We ran HSE06 on PbNb<sub>2</sub>O<sub>6</sub> (No. 15) (temperature: 300) and found that its phonon thermal conductivity along c at 300 K from Boltzmann transport calculations with the HSE06 hybrid functional is 3.12 W/(m·K). When Ti8Rh7Al15 (Imm2) is calculated with r2SCAN, the second-largest principal plasma energy ħω_p as a fraction of the largest is 0.91, the flat-surface solar absorptance is 47 %, the light transmittance τ<sub>v</sub> of a layer of thickness 10 nm under daylight illumination is 27 %, the plasmonic quality factor −ε<sub>1</sub>/ε<sub>2</sub> at 633 nm is 0.00, the reflectance (633 nm) is 50 % and the polarised reflectance contrast ΔR at 633 nm is 2 points. We ran r2SCAN, from the optical spectrum on Sc5Bi2 (Cmcm) and found that its ω<sub>p</sub>,intra is 2.28 eV. We ran HSE06 on Mg<sub>2</sub>Zn<sub>3</sub>TeS<sub>4</sub> (No. 119) (temperature: 300) and found that its phonon thermal conductivity along c at 300 K from Boltzmann transport calculations with the HSE06 hybrid functional is 3.69 W/(m·K). We ran r2SCAN on CsTi<sub>3</sub>Bi<sub>5</sub> (No. 191) and found that its shear elastic modulus is 15 GPa and its Young's modulus is 37 GPa. When the (100) surface of ScOsB<sub>2</sub> (No. 62) is calculated with r2SCAN, the surface energy γ is 2.71 J/m^2. We ran HSE06+D3 on α-GaGeTe and found that its net magnetic moment μ is 0.00 Bohr magnetons per atom. When SbAsSe<sub>3</sub> (No. 14) is calculated with r2SCAN+rVV10, the average volume per atom is 27.6 Å3/atom. We ran TASK on Rb2P3 (Fmmm) and found that its calculated TASK band gap indirectness (E<sub>dir</sub> − E<sub>g</sub>) is 0.18 eV. We ran r2SCAN on the (101) surface of GeAs<sub>4</sub>O<sub>12</sub> (No. 60) and found that its surface energy γ is 0.57 J/m^2. When V<sub>6</sub>SiC<sub>3</sub> (No. 11) is calculated with PBEsol, the ΔE<sub>f</sub> is -0.55 eV/atom. When GeIrS (P21/c) (carriers: holes, per-atom: 0.02) is calculated with r2SCAN, the r2SCAN superconducting transition temperature at a doping of 0.02 holes per atom is 0.0 K, the r2SCAN-based critical temperature for superconductivity in anisotropic theory under p-type doping of 0.02 holes per atom is 0.0 K, the r2SCAN λ<sub>ep</sub> at a hole doping of 0.02 h⁺/atom is 0.20 and the logarithmic average phonon frequency ω<sub>log</sub> at 0.02 holes per atom in r2SCAN is 21.8 meV. We ran r2SCAN on Fe<sub>8</sub>Co<sub>3</sub> (No. 12) and found that its largest site-resolved magnetic moment is 2.96 μB, its magnetic polarization J is 2.50 T, its spin polarization ratio at the Fermi energy (absolute value) is 14 % and its lowest energy among non-FM spin configurations, referenced to FM is 156 meV per magnetic atom. We ran r2SCAN on Ti<sub>3</sub>Ge (No. 82) and found that its ΔE<sub>f</sub> is -0.49 eV/atom. We ran r2SCAN, from the optical spectrum on Mo<sub>4</sub>BeC<sub>2</sub> (No. 63) and found that its ω<sub>p</sub>,intra is 3.85 eV. When orthorhombic WF<sub>6</sub> is calculated with r2SCAN+rVV10, the calculated density is 5.23 g/cm^3, the energy relative to competing phases is -531 meV/atom and the atomization energy per atom is 4.87 eV/atom. Experimentally, WF6 (Pnma) has a density of 4.56 g/cm³ (orthorhombic).